Calculated properties

- W in the Σ = 5 (210) symmetric tilt boundary of fcc Cu, tilt axis [001], solute in place of Cu, solute density per area 3.5 nm⁻²: r²SCAN + Landauer transport (remark: this method missed its lab check on pure metals' clean boundaries; may not be converged) specific resistance added to the clean boundary's 0.631 fΩ m², specific resistance 0.772 fΩ m², mean electron reflection probability 47.2 %, Landauer conductance per area 0.6112 ×10¹⁵ S/m²
- Ti at the Σ3 (111)[1-10] symmetric tilt grain boundary (coherent twin) in fcc Ir, substituting for Ir, 1.3 solute atoms per nm²: LAK + Landauer transport (remark: the same calculation in r2SCAN missed its lab check on pure metals' clean boundaries; may not be converged) specific resistance added to the clean boundary's 0.0993 fΩ m², specific resistance 0.199 fΩ m², mean electron reflection probability 27.0 %, Landauer conductance per area 1.358 ×10¹⁵ S/m²
- Ti at the Σ3(111)[1-10] coherent twin boundary in fcc Rh, solute in place of Rh, solute density per area 1.33 nm⁻²: LAK + Landauer transport (remark: the same calculation in r2SCAN missed its lab check on pure metals' clean boundaries; may not be converged) specific resistance added to the clean boundary's 0.0719 fΩ m², specific resistance 0.139 fΩ m², mean electron reflection probability 23.8 %, Landauer conductance per area 1.707 ×10¹⁵ S/m²
- P at the Σ3(110) twist GB in bcc Mo, solute in place of Mo, solute density per area 2.37 nm⁻²: PBEsol + Landauer transport (remark: the same calculation in r2SCAN missed its lab check on pure metals' clean boundaries; the solute changed the boundary's structure; may not be converged) specific resistance added to the clean boundary's 0.165 fΩ m², specific resistance 0.906 fΩ m², mean electron reflection probability 52.0 %, Landauer conductance per area 0.5744 ×10¹⁵ S/m²
- Cl substituting for Ni at the Σ5 (210)[001] symmetric tilt grain boundary in CsCl-type NiAl, 1.36 solute atoms per nm²: LAK + Landauer transport (remark: the same calculation in r2SCAN missed its lab check on pure metals' clean boundaries; may not be converged) specific resistance added to the clean boundary's 0.127 fΩ m², specific resistance 0.978 fΩ m², mean electron reflection probability 49.8 %, Landauer conductance per area 0.5092 ×10¹⁵ S/m²
- Si at the hcp Ru Σ7(0001) twist boundary, solute in place of Ru, solute density per area 0.75 nm⁻²: r²SCAN + Landauer transport (remark: this method missed its lab check on pure metals' clean boundaries; may not be converged) specific resistance added to the clean boundary's 0.011 fΩ m², specific resistance 0.638 fΩ m², mean electron reflection probability 51.8 %, Landauer conductance per area 0.8122 ×10¹⁵ S/m²
- Σ3 (112)[1-10] symmetric tilt grain boundary of CsCl-structured RuAl with substitutional S on Al sites, solute coverage 4.59 atoms/nm²: LAK + Landauer transport (remark: the same calculation in r2SCAN missed its lab check on pure metals' clean boundaries; may not be converged) specific resistance added to the clean boundary's 0.286 fΩ m², specific resistance 0.983 fΩ m², mean electron reflection probability 57.3 %, Landauer conductance per area 0.5828 ×10¹⁵ S/m²
- tin substituted for nickel at the (110) twin boundary in MnP-structured NiSi, solute coverage 2.94 atoms/nm²: LAK + Landauer transport (remark: the same calculation in r2SCAN missed its lab check on pure metals' clean boundaries; the solute changed the boundary's structure; may not be converged) specific resistance added to the clean boundary's 0.45 fΩ m², specific resistance 1.63 fΩ m², mean electron reflection probability 49.5 %, Landauer conductance per area 0.3029 ×10¹⁵ S/m²
- interstitial N at the Σ5 (210)[001] symmetric tilt grain boundary in L12 Al3Sc, 0.89 solute atoms per nm²: r²SCAN + Landauer transport (remark: this method missed its lab check on pure metals' clean boundaries; may not be converged) specific resistance added to the clean boundary's 0.040 fΩ m², specific resistance 1.58 fΩ m², mean electron reflection probability 47.6 %, Landauer conductance per area 0.3016 ×10¹⁵ S/m²
- θ-CuAl2 symmetric tilt grain boundary (101)[010] with substitutional Co on Al sites, solute coverage 1.08 atoms/nm²: LDA + Landauer transport (remark: the same calculation in r2SCAN missed its lab check on pure metals' clean boundaries; a lower structure of the clean boundary exists; what a magnetic solute adds depends strongly on the functional; the functionals differ on the solute's moment; may not be converged; its magnetic state is unsure) specific resistance added to the clean boundary's 0.043 fΩ m², specific resistance 0.670 fΩ m², mean electron reflection probability 40.7 %, Landauer conductance per area 0.6082 ×10¹⁵ S/m²